{"formula": "Ge–O bond cleavage in Ge(OH)3-OGe(OH)3 (GeO2 cluster model) by acetic acid in aqueous solution", "case": "extra explicit waters: 3, etchant: 1 M, mechanism: associative", "xc": "B3LYP-D4/C-PCM", "remark": "this method missed its lab check", "Gibbs energy rise at 25 °C (between the two points that set ωB97M-V's barrier) [kJ/mol]": 23.7}
{"formula": "Mo/o-Hf0.5Zr0.5O2/Mo stack in short circuit ((001)-oriented Pca2_1 film, (110)-oriented metal)", "case": "8 cation planes thick, ordered alloy, bcc Mo strained to fit the film, abrupt single-domain model, polarization counted from cubic fluorite, with Ta in place of all the outermost cations and 1/2 O added for each outermost cation at its top interface, at the bottom electrode", "xc": "RPBE on r2SCAN+rVV10 geometries", "remark": "the same calculation in r2SCAN+rVV10 missed its lab check; includes any change in the interface's bonding", "change in the electron barrier on polarization switching (pointing away from the electrode minus toward it) [eV]": 0.15}
{"formula": "interstitial C at the asymmetric 86° grain boundary (8 -9 1 5)/(4 -3 -1 -15) in hcp Ru", "case": "site ranked 35 of 84 from the most stable by a learned potential, 0.97 solute atoms per nm²", "xc": "r2SCAN", "shortest C-Ru distance [Å]": 1.97, "Bader charge of the C solute [e]": -0.87, "Voronoi volume of the C solute [Å³]": 8.5}
{"formula": "(111)-oriented CoSi2 with a bare surface ending in the atomic planes Si, Co, Si", "case": "C atom (bonded to 3 H and N; one of 8 alike) of intact adsorbed Hf(NMe2)4, surface coverage 0.91 nm⁻²", "xc": "r2SCAN on r2SCAN+rVV10 geometries", "Bader charge of C (ground state) [e]": 0.29, "Bader charge of C (with the core hole, counting its charge) [e]": -0.81, "adsorbate's gain of Bader electrons with the core hole (which overstates the charge transfer)": 0.51, "range of the initial-state C 1s shifts over the like atoms (highest less lowest) [eV]": 0.16}
{"formula": "InAs (F-43m) with Zn on 1.56% of the In sites (2.8×10²⁰ cm⁻³)", "case": "periodic array of neutral dopants, at the undoped r2SCAN+rVV10 lattice, no spin-orbit coupling", "xc": "r2SCAN", "remark": "not checked against measurements", "band velocity relative to the undoped band's (corrected for the array's band folding, at the Fermi surface)": 0.99, "spectral weight kept by the unfolded band (at the Fermi surface) [%]": 98, "share of the band on Zn (at the Fermi surface) [%]": 0.9, "share of the band on the replaced atom before doping (at the Fermi surface) [%]": 0.4}
{"formula": "polar Pca2₁ Hf0.5Zr0.5O2 containing Nd on 12.5% of cation sites together with compensating O-site vacancies on 3.12% of O sites", "case": "0 GPa, one Hf14Zr14Nd4O62 quasirandom supercell, spatially uniform +P to −P switching, tetragonal pathway", "xc": "HSE06 on r2SCAN+rVV10 geometries", "remark": "not checked against measurements; the tetragonal structure is distorted; the reversed state isn't stable", "barrier to reach the tetragonal phase [meV per formula unit]": 23.2}
{"formula": "the gas-phase dissociative electron attachment e⁻ + Cu(acac)(C2H4) → Cu(C2H4)⁻ (as loosely held pieces) + acac", "case": "acac: acetylacetonato", "xc": "B2GP-PLYP-D3(BJ)//ωB97X-D3(BJ)", "remark": "not checked against measurements", "thermochemical threshold energy at 0 K [eV]": 4.06}
{"formula": "amorphous In-Ga-Zn-O (In:Ga:Zn = 1:4:1)", "case": "O atom (bonded to 1 In and 3 Ga at 1.87 to 2.62 Å), pristine, quenched model 2", "xc": "r2SCAN with semicore states", "remark": "such values missed their lab check; a learned potential made the glass", "quadrupole coupling C_Q of ¹⁷O [MHz]": 4.26}